Computed values

According to r2SCAN, CrCoAs (P-62m, #189) has a maximum atomic magnetic moment μ_max of 3.13 μ_B, a saturation magnetization of 1.25 T, an unsigned degree of spin polarisation at EF of 44 % and an E(lowest non-FM order) − E(FM) of 33 meV per magnetic atom.
At the r2SCAN level, Ba₄O₃ (Pm-3m, #221) shows an average volume per atom of 24.7 Å³/atom.
At the r2SCAN level, the (010) surface of Ta3SiTe6 (Pnma) shows a r²SCAN adsorption energy E_ads of molecularly adsorbed H₂O of -0.10 eV.
At the r2SCAN+rVV10 level, Dy₂NiSb₄ (P-4m2, #115) (remark: 4f moments left out) shows a net spin moment of 0.00 μ_B/atom.
At the r2SCAN+rVV10 level, a (0 1 0) slab of Sc₅SbSe₄ (Immm, #71) shows a surface energy per unit area of 0.67 J/m^2.
According to r2SCAN, the (103) surface of ThRu2Ge2 (I4/mmm) has a WF of 4.09 eV.
At the r2SCAN+rVV10 level, V2Mo2O11 (R-3m) shows an exfoliation energy of 38.0 meV/Å^2.
According to r2SCAN+rVV10, YCuIn₂ (I4/mmm, #139) has a net spin moment of 0.00 μ_B/atom.
According to r2SCAN, the (01-15) surface of LiAu3Ga3 (R3m) has a surface energy per unit area of 0.50 J/m^2.
At the r2SCAN level, BiMg₄Al₃Cr₄S₁₆ (P2/m, #10) shows a net spin moment of 0.00 μ_B/atom.
According to r2SCAN+rVV10, BaCuSe₂ (P4/nmm, #129) has an average volume per atom of 25.1 Å³/atom.
According to r2SCAN+rVV10, Ga15IrSe40 (P1) has a net spin moment of 0.00 μ_B/atom.
At the r2SCAN level, Zn₂Mn₃O₈ (P4₃32, #212) (remark: the magnetic order is undecided) shows a maximum atomic magnetic moment μ_max of 2.42 μ_B, a saturation magnetization of 0.00 T and an E(lowest non-FM order) − E(FM) of -2 meV per magnetic atom.
According to G0W0 with spin-orbit coupling, Sc₃InS₆ (R3, #146) has a calculated band gap Eg of 2.74 eV.
At the PET-MAD, on structures that it relaxed and DFT didn't level, a (1 1 0) slab of CsCl-type zirconium cobalt (remark: on (110), with the saddle 0.84 eV below the gas) shows an energy barrier for dissociating gaseous H₂O on the surface from a machine learning force field (MLFF), with structures optimised by the same model of 0.00 eV.
At the r2SCAN+rVV10 level, Er(OH)Se (P2₁/m, #11) (remark: 4f moments left out) shows a net spin moment of 0.00 μ_B/atom.
At the r2SCAN0 level, Sr₇CaZr₈(BO₃)₁₆ (R-3, #148) shows an average volume per atom of 12.0 Å³/atom.
At the r2SCAN level, Np₂Ir₃Ga (P6₃/mmc, #194) shows a formation energy of -0.81 eV/atom.
According to r2SCAN+U, lithium magnesium borate (P-6, #174) has a ρ of 2.64 g/cm^3.
At the r2SCAN+rVV10 level, Ca2LaSnN (P4/mmm) shows an average volume per atom of 24.2 Å³/atom.
According to r2SCAN, Cu₂CdSiSe₂S₂ (C2, #5) has a G of 29 GPa and an E of 76 GPa.
At the r2SCAN level, MnCu₃Si₈P₁₂ (P1, #1) shows a ρ of 3.22 g/cm^3, a formation energy ΔEcp relative to the most competing phases of 33 meV atom⁻¹, a cohesion energy of 4.12 eV/atom and a N(EF) of 0.18 per eV per atom.
According to HSE06, Ca₁₆OsSi₇O₃₂ (Cm, #8) has a calculated band gap Eg of 2.25 eV.
According to learned potential, on a structure that it relaxed and DFT didn't, a (0 1 1) slab of Zr₃Mn₂Ga₆ (Pmmn, #59) (slab: large) has a N adsorption energy from a machine-learned potential (geometry optimized with that potential, not DFT) of -0.75 eV, an O adsorption energy from a machine-learned potential (geometry optimized with that potential, not DFT) of -1.25 eV and an E_ads(N) − E_ads(O) from an MLIP (MLIP-relaxed structure, no DFT relaxation) of 0.49 eV.